r2SCAN run on TiNi3Al2 intermetallic (No. 123) finished: reflectivity at 450 nm = 44 %, reflectivity at 550 nm = 42 %, reflectivity at 633 nm = 36 %, reflectivity at 650 nm = 37 %
r²SCAN shifted to the HSE06 gap run on lithium magnesium zinc chloride Li2MgZnCl6 (No. 146) finished: direct absorption onset at α = 1 μm⁻¹ = 5.68 eV, computed absorption onset relative to the band gap = 0.04 eV, direct absorption onset at α = 10 μm⁻¹ = 6.20 eV, α_dir(589 nm) = 0.00 per μm, photovoltaic efficiency limit of a 0.5 μm film from direct optical transitions = 0.0 %
r2SCAN run on YCu2In3 (P6/mmm) finished: unscreened Drude plasma energy = 4.41 eV, minimum unscreened plasma energy over polarizations = 4.25 eV, energy of the lowest-lying plasmon = 12.34 eV, plasmonic quality factor −ε_1/ε_2 at 633 nm = 0.28, solar absorptance at zero transmittance = 38 %, visible light transmission (VLT) through a 10 nm film = 18 %
r2SCAN run on Zr6SnBi intermetallic (No. 38) finished: EFG V_zz (Sn) = 2.26 ×10²¹ V/m², asymmetry parameter of the electric field gradient at Sn = 0.17, EFG V_zz (Bi) = 8.05 ×10²¹ V/m², asymmetry parameter of the electric field gradient at Bi = 0.20, size of the Bi NMR quadrupolar coupling C_Q = 82.2 MHz, Bi NQR frequency ν_NQR (highest line) = 13.7 MHz
r2SCAN run on Y2Co5Ni5 intermetallic (No. 47) finished: mean Y Bader volume = 14.1 Å³, mean Co Bader volume = 13.6 Å³, mean Ni Bader volume = 13.5 Å³
r²SCAN+rVV10 run on Pt2SbTe3 (No. 164) finished: mean Pt Bader volume = 21.6 Å³, mean Sb Bader volume = 24.6 Å³, mean Te Bader volume = 26.3 Å³
r²SCAN+U run on Sr3FeTc2O9 (P-3m1) finished: electronic density of states at the Fermi level N(E_F) = 0.26 per eV per atom
r²SCAN+rVV10 run on C7H6Cu2I2N2 (No. 14) finished: b-axis hole effective mass = 0.48 mₑ
r2SCAN run on potassium lithium beryllium fluoride K2LiBe2F7 (No. 113) finished: hole eff. mass (ab plane) = 23 mₑ, hole effective mass along [001] = 7.0 mₑ
r2SCAN run on lithium rhodium tin oxide LiRhSnO4 (No. 74) finished: E_f = -1.6 eV atom⁻¹
r2SCAN run on MnFeOTe (P21/m) finished: Fermi-level DOS including spin-orbit effects = 0.27 per eV per atom
r2SCAN run on Cr5B2As (No. 140) finished: mean Cr Bader volume = 10.2 Å³, mean B Bader volume = 9.6 Å³, mean As Bader volume = 17.6 Å³